Task: estimate the DFT-HSE06 result for defect complex of an oxygen vacancy and an added hydrogen atom near the a-HfO2/a-In3GaZn2O8 heterointerface (2.9 Å into the amorphous In3GaZn2O8 from interface 1) (remark: one site in one model; includes a wider rearrangement of the stack; a lower structure may be missing; the passivant doesn't stay bonded at the defect; its depth differs with its charge; not checked against measurements).
Answer: binding energy (positive if bound) relative to interstitial H 6.3 Å into the amorphous In3GaZn2O8 (Fermi level at the VBM of amorphous In3GaZn2O8) -0.18 eV, binding energy (positive if bound) relative to interstitial H 6.3 Å into the amorphous In3GaZn2O8 (Fermi level at mid-gap of amorphous In3GaZn2O8) -0.18 eV and binding energy (positive if bound) relative to interstitial H 6.3 Å into the amorphous In3GaZn2O8 (Fermi level at the CBM of amorphous In3GaZn2O8) -0.18 eV